According to PBEsol, hexagonal YAgSi (P-62m) (in the unit cell of LuAgSi) has a DOS near E_F (about ±0.2 eV) of 0.164 states/eV per atom.
According to rVV10, TiNi2Zn (P4/mmm) has an average volume per atom of 13 Å3/atom.